K2Be2Si6O15 (No. 36) / r2SCAN (remark: signs depend on the cell's orientation) / r23 (ionic) -0.11 pm/V / r51 (ionic) 0.06 pm/V / r13 (ionic) 0.05 pm/V / r42 (ionic) 0.15 pm/V / r33 (ionic) 0.04 pm/V
TlSmP2Se6 (No. 4) / r2SCAN and r2SCAN+rVV10 (remark: signs depend on the cell's orientation) / r22 (ionic) -1.20 pm/V / r61 (ionic) -0.60 pm/V / r12 (ionic) -0.19 pm/V / r63 (ionic) 0.20 pm/V / r43 (ionic) 0.35 pm/V / r41 (ionic) 0.05 pm/V
AgZn2AlO4 (I-42m) / r2SCAN (remark: signs depend on the cell's orientation) / r63 (ionic) -1.42 pm/V / r41 (ionic) -0.04 pm/V
Sr2MgGe2O7 (No. 113) / r2SCAN (remark: signs depend on the cell's orientation) / r41 (ionic) 0.41 pm/V / r63 (ionic) -0.07 pm/V
SeO2 (No. 19) / r2SCAN and r2SCAN+rVV10 (remark: signs depend on the cell's orientation) / r63 (ionic) 6.45 pm/V / r41 (ionic) 6.09 pm/V / r52 (ionic) 2.11 pm/V
C4H14Cl2NO8Sm (No. 4) / r2SCAN and r2SCAN+rVV10 (remark: signs depend on the cell's orientation) / r22 (ionic) -0.74 pm/V / r61 (ionic) 0.49 pm/V / r63 (ionic) 0.34 pm/V / r43 (ionic) -0.15 pm/V / r32 (ionic) 0.46 pm/V / r52 (ionic) 0.10 pm/V
PbReO4Cl (No. 31) / r2SCAN (remark: signs depend on the cell's orientation) / r51 (ionic) 9.51 pm/V / r33 (ionic) 6.45 pm/V / r42 (ionic) 2.50 pm/V / r23 (ionic) 2.20 pm/V / r13 (ionic) 0.93 pm/V
LiNbO3-type LiTaO3 / r2SCAN (remark: signs depend on the cell's orientation) / r33 (ionic) 22.6 pm/V / r51 (ionic) 10.3 pm/V / r13 (ionic) 6.93 pm/V / r22 (ionic) 2.32 pm/V
Ga5O7(OH) (No. 186) / r2SCAN (remark: signs depend on the cell's orientation) / r33 (ionic) 0.55 pm/V / r13 (ionic) 0.39 pm/V / r51 (ionic) 0.28 pm/V
AsOF (No. 9) / r2SCAN and r2SCAN+rVV10 (remark: signs depend on the cell's orientation) / r11 (ionic) -4.67 pm/V / r62 (ionic) 1.25 pm/V / r33 (ionic) 0.98 pm/V / r53 (ionic) -0.69 pm/V / r23 (ionic) -1.15 pm/V / r42 (ionic) -0.49 pm/V
half-Heusler TaIrGe / r2SCAN (remark: signs depend on the cell's orientation) / r41 (ionic) -0.73 pm/V
La3MgAlS7 (P63) / r2SCAN (remark: signs depend on the cell's orientation) / r13 (ionic) -1.93 pm/V / r33 (ionic) 1.08 pm/V / r51 (ionic) -0.23 pm/V / r41 (ionic) -0.08 pm/V